DFT results

According to rev-vdW-DF2, Ir(EtCp)(chd) adsorbed on Ir(211) precovered with 7.7 O per nm² (1.82 nm² cell, chd: 1,3-cyclohexadiene) has a shortest bond from adsorbate C to surface Ir of 2.26 Å, a longest C-C bond length within the adsorbate of 1.54 Å and a longest Ir-C bond length within the adsorbate of 2.41 Å.